Calculated properties

gas-phase protolysis Ru(CH3)Cp(CO)2 + CH3CH2OH → Ru(CH3CH2O)Cp(CO)2 + CH4 by ωB97M-V//ωB97X-D3(BJ) → Eckart tunneling correction factor for the highest transition state at 100 °C 2.1, Eckart tunneling correction factor for the highest transition state at 200 °C 1.6, Eckart tunneling correction factor for the highest transition state at 300 °C 1.3, Eckart tunneling correction factor for the highest transition state at 400 °C 1.2